Compound	Symmetry	System	Theory	Remark	Result
HZO	Pc	hafnium-site tantalum complexed with zirconium-site lanthanum (TaHf–LaZr), polar orthorhombic phase, Hf and Zr in alternate (001) planes, charge +1, spin 1/2, about C1 symmetry, nucleus: Ta with 7 O at 1.93 to 2.24 Å, part of the defect, 5.12 Å from the atom with the most spin	HSE06	transition-metal guests' couplings missed their lab check; a lower, rearranged state exists; the isotropic part lacks core polarization; in a test radical the isotropic part was over 25% off the all-electron value	A_dip(¹⁸¹Ta) (A∥ = A_iso + 2A_dip) 0.13 MHz
amorphous mixed oxide of indium, gallium and zinc in the atomic proportions 2:1:1	-	O atom (bonded to 2 In, 1 Ga and 1 Zn; 3.32 Å from the defect) at an O vacancy holding one H (charge -1; as H on metal; the missing O was bonded to 1 In, 1 Ga and 1 Zn; nearest metals Zn at 1.5 Å, Ga at 1.8 Å, In at 2.0 Å, Ga at 2.7 Å and Zn at 3.5 Å)	r²SCAN	such values missed their lab check; a learned potential made the glass; the structure isn't a minimum in HSE06; it may ionize in a larger cell; metals trap two of the electrons, and in HSE06 such forms are almost never as stable as charge +1	NQCC C_Q for ¹⁷O 2.78 MHz; η_Q 0.68
ferroelectric orthorhombic hafnium oxide	-	hafnium-site magnesium complexed with hafnium-site magnesium (MgHf–MgHf), charge -1, spin 1/2, about C1 symmetry, nucleus: O with 1 O at 1.33 Å, 2 Mg at 2.25 to 2.30 Å and 1 Hf at 2.50 Å, 1.33 Å from the atom with the most spin	DD-PBE0 on HSE06 geometries	this charge is never the stable one; the electron may be partly the host's own; the sign means little, as η is near 1	¹⁷O NQCC 16.0 MHz
β-silicon nitride	-	silicon-site lead (PbSi), charge -1, spin 1/2, about Cs symmetry, nucleus: Si with 4 N at 1.66 to 1.76 Å, 3.22 Å from the atom with the most spin, mean of 2 alike	HSE06	this charge is never the stable one	Voronoi atomic spin population ρ 0.006 electrons; PAW-sphere p spin population of the atom 0.002 electrons; d-projected spin magnetization within the atom's PAW sphere 0.002 electrons
single Al adatom at a type-A step edge (square microfacet) of Os(0001)	-	-	RPBE	the same calculation in r2SCAN+rVV10 missed its lab check on metal adatoms	E_ad at the lower side of the step edge (isolated-atom reference, negative = stable) -4.917 eV
shorted metal-ferroelectric-metal structure of Pca2_1 Hf0.5Zr0.5O2(111) with Ru(0001) as top and bottom electrodes	-	6 cation planes thick, ordered alloy, hcp Ru strained to the oxide's in-plane lattice, abrupt single-domain model, P relative to fluorite (cubic), top Ru electrode with its interface plane replaced by Mo, P toward the top interface	r2SCAN+rVV10	not checked against measurements	normal component of the zero-field polarization for the geometry of the film's central layers, measured from centrosymmetric cubic fluorite 26.9 μC/cm²; D (mid-film) 25.4 μC/cm²; out-of-plane lattice strain in the center of the film relative to bulk under the same in-plane strain 0.2 %; average out-of-plane polar displacement of cations relative to anions in the bulk 0.17 Å
Zn in place of one Si atom in the top plane of the Ni/Si-terminated NiSi(010) surface	-	axes b < a < c	rev-vdW-DF2	-	height h of Zn above the top atoms of the bare surface 0.19 Å; Zn off-centering distance 0.23 Å; distance from the zinc atom to its nearest nickel neighbor 2.44 Å; distance from the zinc atom to its nearest silicon neighbor 2.73 Å; atoms-in-molecules (AIM) charge of zinc 0.23 e; maximum host-atom displacement 0.10 Å
aluminum nitride	-	nitrogen vacancy complexed with aluminum-site germanium (VN–GeAl), spin-polarized, total moment 1 μB at charge state +1 and 0 μB at charge state 0	HISS	this method missed its lab check	trap level E_t − E_v (+/0) 3.98 eV; trap depth E_c − E_t (+/0) 2.64 eV
indium zinc oxide (amorphous, 1 In per 5 Zn)	-	Zn atom (bonded to 5 O; to 4 O without the defect; 2.17 Å from the defect) at interstitial H (charge -1; as a hydroxyl; nearest metals Zn at 2.2 Å, Zn at 2.3 Å, Zn at 2.4 Å, Zn at 2.4 Å and Zn at 2.5 Å)	LAK on r2SCAN geometries	such values missed their lab check; a learned potential made the glass; metals trap two of the electrons, and in HSE06 such forms are almost never as stable as charge +1; includes a lasting rearrangement of the glass	⁶⁷Zn quadrupole coupling constant (C_Q) 15.2 MHz
a free-standing (-111) film of 6 cation layers cut from monoclinic (P21/c) ZrO2	-	with 2 H2O taken up on each face, doped with 2 Gd for Zr and 1 O vacancy per 44 Å² cell, dopants in the outermost cation layer	r2SCAN on r2SCAN+rVV10 geometries	the same calculation in r2SCAN+rVV10 missed its lab check	segregation energy referenced to dopants in the middle of the film (negative when segregation is favored) -0.896 eV per Gd
Co_3 cluster on the bare buckled-dimer Si(100) surface in its p(2×2) cell	-	lowest in energy among the flat-lying isomers	r2SCAN+rVV10	an atom lies within the surface; the flat form isn't level	sum of the Bader charges of the cluster atoms -0.69 e; μ_spin(cluster), Hirshfeld 4.0 μ_B; adhesion energy from a single-point free-cluster reference at the supported geometry (positive if bound) 8.58 eV
N_i near the a-Al2O3/a-InGaZn4O7 interface	-	d = 1.7 Å into a-InGaZn4O7 (interface 1), coordination 1 Al + 2 O for charge +3 and 1 O + 3 Zn for charge -1	HSE06	one site in one model	net spin moment, q = -1 0.00 μ_B; shortest bond distance from the N atom, to a neighbouring O, charge state -1 1.480 Å; IAO-based partial atomic charge on N at total charge -1 -1.12 e
β-gallium oxide	C2/m	gallium-site tantalum (TaGa), charge +1, spin 1/2, on the Ga site with 6 O at a mean 2.00 Å, about Cs symmetry, nucleus: Ga with 4 O at 1.82 to 1.90 Å, 3.38 Å from the atom with the most spin	PBEsol on HSE06 geometries	sensitive to the k-mesh	e²qQ/h for ⁶⁹Ga 22.2 MHz; Voronoi atomic spin population ρ 0.005 electrons
ZrO2	P42/nmc	Si on Zr's site	DD-RSH-CAM	this charge state isn't settled	displacement of Si from the lattice site in charge state -2 0.76 Å
amorphous In-Ga-Zn oxide (In:Ga:Zn = 2:1:3)	-	In atom (bonded to 5 O; 3.76 Å from the defect) at interstitial H (charge -1; as H on metal; nearest metals Zn at 1.5 Å, Zn at 1.8 Å, Zn at 1.9 Å, Zn at 2.9 Å and Zn at 3.4 Å)	HSE06 on r2SCAN geometries	such values missed their lab check, which had only other elements; a learned potential made the glass; usually not the lowest form at this charge; includes a lasting rearrangement of the glass; the sign means little, as η is near 1	C_Q(¹¹⁵In) -310 MHz
an O vacancy near the interface of amorphous ZrO2 on amorphous Al2O3	-	0.1 Å into the amorphous Al2O3 from interface 1, total charge +2, reaction: H in the O vacancy + H on a nearby anion → the vacancy + H2	r²SCAN	one path at one site in one model; may include a change elsewhere in the stack; not checked against measurements	forward barrier height 0.22 eV; reverse barrier 1.22 eV; E_FS − E_IS -1.00 eV